Simulation summary

O9Pb2SnTi3 (P4/mmm), pressure: 8 GPa by DFT (PBE) -> cell length a 3.906 Å, lattice constant c 11.72 Å, calculated density 7.622 g/cm³, avg. NN distance rNN 2.112 Å, shortest Sn–X distance (X in the first shell) 2.745 Å, longest Sn bond length in the first coordination shell 2.762 Å